First-principles data

Within PW6B95-D3(BJ)//ωB97X-D3(BJ), the gas-phase protolysis Ru(acac)3 + HCl → Ru(acac)2Cl + Hacac (Hacac: acetylacetone (enol), acac: acetylacetonate) (remark: the same calculation in ωB97M-V missed its lab check on activation energies) is found to have an activation enthalpy at 298 K relative to the separated reactants on the doublet surface of 74.0 kJ/mol.